Calculated properties

## orthorhombic Ag₃TaSe₂S₂ (space group Cmm2)
r2SCAN+rVV10 and r2SCAN results
stiffness matrix element C11: 36.5 GPa
stiffness matrix element C12: 25.9 GPa
stiffness matrix element C13: 10.4 GPa
stiffness matrix element C22: 41.0 GPa
stiffness matrix element C23: 11.6 GPa
stiffness matrix element C33: 52.6 GPa

## orthorhombic LaMgON (space group Pca2₁)
r2SCAN results
stiffness matrix element C11: 105 GPa
stiffness matrix element C12: 86.2 GPa
stiffness matrix element C13: 67.0 GPa
stiffness matrix element C22: 160 GPa
stiffness matrix element C23: 97.4 GPa
stiffness matrix element C33: 174 GPa

## CuAuAl2O4 (space group P-6m2)
r2SCAN results
stiffness matrix element C11: 326 GPa
stiffness matrix element C12: 94.7 GPa
stiffness matrix element C13: 96.8 GPa
stiffness matrix element C33: 547 GPa
stiffness matrix element C44: 37.7 GPa

## LaP2 (space group Cc)
r2SCAN results
stiffness matrix element C11: 121 GPa
stiffness matrix element C12: 46.9 GPa
stiffness matrix element C13: 43.9 GPa
stiffness matrix element C22: 122 GPa
stiffness matrix element C23: 41.3 GPa
stiffness matrix element C33: 130 GPa

## In2Te2S (space group Imm2)
r2SCAN+rVV10 and r2SCAN results
stiffness matrix element C11: 55.7 GPa
stiffness matrix element C12: 6.6 GPa
stiffness matrix element C13: 16.9 GPa
stiffness matrix element C22: 74.3 GPa
stiffness matrix element C23: 17.4 GPa
stiffness matrix element C33: 26.4 GPa

## orthorhombic CdBeTe₂ (space group Pna2₁)
r2SCAN+rVV10 and r2SCAN results
stiffness matrix element C11: 81.4 GPa
stiffness matrix element C12: 37.9 GPa
stiffness matrix element C13: 27.0 GPa
stiffness matrix element C22: 86.3 GPa
stiffness matrix element C23: 30.1 GPa
stiffness matrix element C33: 101 GPa

## Bi4Te5S (space group Cm)
r2SCAN+rVV10 and r2SCAN results
stiffness matrix element C44: 28.0 GPa
stiffness matrix element C55: 21.2 GPa
stiffness matrix element C66: 17.3 GPa
stiffness matrix element C15: -2.8 GPa
stiffness matrix element C25: 9.7 GPa
stiffness matrix element C35: -10.5 GPa

## cubic Th₃Bi₄ (space group I-43d)
r2SCAN+rVV10 and r2SCAN results
stiffness matrix element C11: 140 GPa
stiffness matrix element C12: 45.5 GPa
stiffness matrix element C44: 37.7 GPa

## monoclinic Ti₃O₃N₂ (space group Cm)
r2SCAN results
stiffness matrix element C11: 326 GPa
stiffness matrix element C12: 160 GPa
stiffness matrix element C13: 95.1 GPa
stiffness matrix element C22: 375 GPa
stiffness matrix element C23: 146 GPa
stiffness matrix element C33: 355 GPa

## monoclinic AgGaTeSe (space group Cc)
r2SCAN+rVV10 and r2SCAN results
stiffness matrix element C44: 23.1 GPa
stiffness matrix element C55: 22.0 GPa
stiffness matrix element C66: 12.4 GPa
stiffness matrix element C15: -2.4 GPa
stiffness matrix element C25: 2.9 GPa
stiffness matrix element C35: -0.1 GPa

## monoclinic Pb₃TiO₅ (space group P2₁)
r2SCAN results
stiffness matrix element C46: 0.9 GPa

## LaBiO2S (space group P3m1)
r2SCAN results
stiffness matrix element C11: 155 GPa
stiffness matrix element C12: 76.7 GPa
stiffness matrix element C13: 77.1 GPa
stiffness matrix element C33: 162 GPa
stiffness matrix element C44: 50.1 GPa
stiffness matrix element C14: -4.6 GPa

## tetragonal NaLi₃(NH₂)₄ (space group I-4)
r2SCAN results
stiffness matrix element C11: 42.9 GPa
stiffness matrix element C12: 13.3 GPa
stiffness matrix element C13: 12.7 GPa
stiffness matrix element C33: 40.6 GPa
stiffness matrix element C44: 4.5 GPa
stiffness matrix element C66: 21.0 GPa

## monoclinic SrZnB₂O₅ (space group C2)
r2SCAN results
stiffness matrix element C46: 6.4 GPa

## orthorhombic Sr₂InGaS₅ (space group Cmc2₁)
r2SCAN results
stiffness matrix element C44: 25.4 GPa
stiffness matrix element C55: 36.0 GPa
stiffness matrix element C66: 31.5 GPa

## orthorhombic RbGeB₃O₇ (space group Pna2₁)
r2SCAN results
stiffness matrix element C11: 66.0 GPa
stiffness matrix element C12: 19.9 GPa
stiffness matrix element C13: 17.8 GPa
stiffness matrix element C22: 38.7 GPa
stiffness matrix element C23: 14.6 GPa
stiffness matrix element C33: 124 GPa

## monoclinic In₃GaN₄ (space group Cm)
r2SCAN results
stiffness matrix element C44: 62.3 GPa
stiffness matrix element C55: 72.2 GPa
stiffness matrix element C66: 58.3 GPa
stiffness matrix element C15: 14.7 GPa
stiffness matrix element C25: -7.6 GPa
stiffness matrix element C35: -5.4 GPa

## ZnSnAsP (space group I212121)
r2SCAN results
stiffness matrix element C11: 101 GPa
stiffness matrix element C12: 50.7 GPa
stiffness matrix element C13: 50.3 GPa
stiffness matrix element C22: 103 GPa
stiffness matrix element C23: 50.0 GPa
stiffness matrix element C33: 105 GPa

## InAl2N3 (space group Cc)
r2SCAN results
stiffness matrix element C44: 90.4 GPa
stiffness matrix element C55: 84.2 GPa
stiffness matrix element C66: 118 GPa
stiffness matrix element C15: 45.9 GPa
stiffness matrix element C25: -40.9 GPa
stiffness matrix element C35: 0.3 GPa

## orthorhombic Ag₂GeSe₂S (space group Cmc2₁)
r2SCAN+rVV10 and r2SCAN results
stiffness matrix element C11: 55.1 GPa
stiffness matrix element C12: 47.5 GPa
stiffness matrix element C13: 36.3 GPa
stiffness matrix element C22: 83.9 GPa
stiffness matrix element C23: 46.5 GPa
stiffness matrix element C33: 83.5 GPa

## orthorhombic YNbRh₂Bi₂ (space group Pmn2₁)
r2SCAN results
stiffness matrix element C11: 188 GPa
stiffness matrix element C12: 84.9 GPa
stiffness matrix element C13: 80.6 GPa
stiffness matrix element C22: 179 GPa
stiffness matrix element C23: 79.6 GPa
stiffness matrix element C33: 196 GPa

## monoclinic digallium trisulfide (Ga₂S₃) (space group Cm)
r2SCAN+rVV10 and r2SCAN results
stiffness matrix element C44: 14.9 GPa
stiffness matrix element C55: 14.7 GPa
stiffness matrix element C66: 27.6 GPa
stiffness matrix element C15: -1.7 GPa
stiffness matrix element C25: -2.4 GPa
stiffness matrix element C35: 6.4 GPa

## monoclinic ZnMo₂O₇ (space group P2₁)
r2SCAN results
stiffness matrix element C44: 5.6 GPa
stiffness matrix element C55: 12.7 GPa
stiffness matrix element C66: 7.4 GPa
stiffness matrix element C15: -3.0 GPa
stiffness matrix element C25: 1.6 GPa
stiffness matrix element C35: -5.7 GPa

## NiMnTi2O6 (space group R3)
r2SCAN+U and HSE06 results
stiffness matrix element C15: 6.5 GPa

## monoclinic vanadyl molybdate (VMoO₅) (space group Cm)
r2SCAN+U+rVV10 and HSE06 results
stiffness matrix element C11: 254 GPa
stiffness matrix element C12: 96.6 GPa
stiffness matrix element C13: 81.9 GPa
stiffness matrix element C22: 268 GPa
stiffness matrix element C23: 60.3 GPa
stiffness matrix element C33: 82.2 GPa

## CuAlSnSe4 (space group I-4)
r2SCAN+rVV10 and r2SCAN results
stiffness matrix element C16: 0.7 GPa

## orthorhombic Na₂HPO₃·5H₂O (space group Pmn2₁)
r2SCAN+rVV10 and r2SCAN results
stiffness matrix element C11: 55.3 GPa
stiffness matrix element C12: 26.2 GPa
stiffness matrix element C13: 18.8 GPa
stiffness matrix element C22: 63.8 GPa
stiffness matrix element C23: 27.8 GPa
stiffness matrix element C33: 42.0 GPa

## ZnInON (space group Pmc21)
r2SCAN results
stiffness matrix element C11: 216 GPa
stiffness matrix element C12: 105 GPa
stiffness matrix element C13: 102 GPa
stiffness matrix element C22: 182 GPa
stiffness matrix element C23: 91.3 GPa
stiffness matrix element C33: 219 GPa

## orthorhombic Sr₃O₂(PO₄) (space group Cmc2₁)
r2SCAN and HSE06 results
stiffness matrix element C44: 38.3 GPa
stiffness matrix element C55: 40.3 GPa
stiffness matrix element C66: 15.6 GPa

## CdSnAsP (space group Cc)
r2SCAN+rVV10 and r2SCAN results
stiffness matrix element C46: -0.1 GPa

## SrMgSi2P4 (space group I-4)
r2SCAN results
stiffness matrix element C16: -1.4 GPa

## trigonal BiGaTeO₆ (space group P312)
r2SCAN results
stiffness matrix element C11: 280 GPa
stiffness matrix element C12: 131 GPa
stiffness matrix element C13: 98.8 GPa
stiffness matrix element C33: 187 GPa
stiffness matrix element C44: 74.6 GPa
stiffness matrix element C15: 27.8 GPa